First-principles data

rMS-RPBEl gives the Cd_Al defect (site 2 of 2) in D022 NbAl3 (on 1 of 27 sublattice sites) a density of states within about 0.4 eV of the Fermi energy of 0.219 states/eV per atom.
MS0 predicts that the Br_Se defect (next to 2 Au and 1 Mn) in MnAuSe4 (P2/m) (x_Br = 25%) has a density of states within about 0.4 eV of the Fermi energy of 0.320 states/eV per atom, a spin polarization ratio near the Fermi energy of 0.93 %, a total magnetic moment per cell of 1.832 Bohr magnetons and a maximum site-projected spin moment of 1.956 Bohr magnetons.
GAM gives Zr4NiP (P4/mcc) a density of states within about 0.4 eV of the Fermi energy of 0.938 states/eV per atom.
DFT-r2SCAN gives TiPd6Ni (P4/mmm) a density of states within about 0.4 eV of the Fermi energy of 1.238 states/eV per atom.